First-principles data

Within PBE+D3(BJ), a freestanding sheet of CuI<sub>6</sub>Ni<sub>2</sub> (space group C2/m) (1 monolayer) (remark: not the ground state) is found to have a density of states at the Fermi level of 0.636 states/eV per atom, a spin polarisation near the Fermi level of 51.09 % and a largest spin moment on one atom of 1.152 μB.
AsNa<sub>3</sub>Se<sub>3</sub> (space group P2<sub>1</sub>3) was studied in AM05 (remark: doubtful: it includes the strain energy of another functional's geometry), where its formation energy equals -0.8 eV/atom.
Ag<sub>3</sub>Li (100) (space group I4/mmm) (6.0 Å slab) was studied in PBEsol, where its surface energy equals 1.0 J/m2.
The point defect Sb<sub>Si</sub> in β-trisilicon tetranitride (on 1 of 12 sublattice sites) was studied in PBEsol0, where its calculated widest gap near the Fermi level equals 2.771 eV and its calculated gap between filled and empty levels equals 0.000 eV. In the lab, undoped Si3N4 (amorphous) shows a band gap of 5.0 eV (stoichiometric).